DFT results

1. ordered CdS0.2Se0.8 (space group C2/m): PET-MAD-S 1.6 (machine-learned potential) bulk modulus 66 GPa
2. Rb2K2Mg4Bi3Sb (space group I4mm): PET-OMAD-S (machine-learned potential) bulk modulus 20 GPa
3. RuTlF6 (space group R-3m): GGA-PBEsol bulk modulus 18 GPa
4. Cd2Zn6SeS5Te2 (space group Cm): PET-OMat-S (machine-learned potential) bulk modulus 54 GPa
5. Sc3NiPtCu3 (space group P-62c): PET-OMat-S (machine-learned potential) bulk modulus 100 GPa
6. Fe2Co3Ga (space group P-3m1): PET-OMat-S (machine-learned potential) bulk modulus 186 GPa
7. FrK2H3 (space group P-3m1): PET-MAD-S 1.6+D3(BJ) (machine-learned potential) bulk modulus 15 GPa
8. Mg4Hf4CuAg3Zn4 (space group P-43m): PET-OMat-S (machine-learned potential) bulk modulus 90 GPa
9. FeCo3Ni2 (space group C2/m): GGA-PBEsol bulk modulus 230 GPa
10. LiLuRhSb (space group Imm2): SevenNet-0 (machine-learned potential) bulk modulus 114 GPa
11. Ti4SiGeW2C8 (space group Cm): PET-MAD-S 1.6 (machine-learned potential) bulk modulus 173 GPa
12. Pt4Ag2Se5S (space group Cm): PET-OMat-S+D3(BJ) (machine-learned potential) bulk modulus 76 GPa
13. CdHgZn6Te3Se5 (space group Cm): MACE-MPA-0 (machine-learned potential) bulk modulus 46 GPa
14. TaRu2 (space group I41/amd): PET-OMat-S (machine-learned potential) bulk modulus 251 GPa
15. Cs2RbI3 (space group Immm): GGA-PBEsol bulk modulus 10 GPa
16. MgLaRhSi2 (space group F222): r²SCAN bulk modulus 108 GPa
17. LaYCd6 (space group P4/mmm): SevenNet-0 (machine-learned potential) bulk modulus 52 GPa
18. Sc3InGa2Al4N10 (space group C2): PET-MAD-S 1.6 (machine-learned potential) bulk modulus 175 GPa
19. RuFeCoGa (space group F-43m): optPBE-vdW bulk modulus 192 GPa
20. FeIr2 (space group P-3m1): GGA-PBEsol bulk modulus 304 GPa
21. InGa2Sb3 (space group Cmc21): GGA-PBEsol bulk modulus 48 GPa
22. BaMgIn3 (space group I-4m2): r²SCAN bulk modulus 40 GPa
23. Nb6InS8 (space group P3): HSE bulk modulus 103 GPa
24. FrNaLiP (space group Pmn21): GGA-PBEsol bulk modulus 18 GPa
25. Sr4S3 (space group R-3m): PET-MAD-S 1.6 (machine-learned potential) bulk modulus 37 GPa
26. MgCd3ZnTe5 (space group R3m): GGA-PBEsol bulk modulus 42 GPa
27. IrIn2 (space group Fm-3m): GGA-PBEsol bulk modulus 121 GPa
28. Sr2Ir2CuSi3 (space group Amm2): PET-OMat-S (machine-learned potential) bulk modulus 99 GPa
29. Ga2Al3SbP4 (space group Cm): MACE-MPA-0 (machine-learned potential) bulk modulus 81 GPa
30. Zr3Fe2Au (space group P4/mmm): EAM (force field) bulk modulus 136 GPa
31. PtAuAg10 (space group Cm): EAM (force field) bulk modulus 107 GPa
32. MoRu4Al3 (space group I4/mmm): MACE-MPA-0 (machine-learned potential) bulk modulus 252 GPa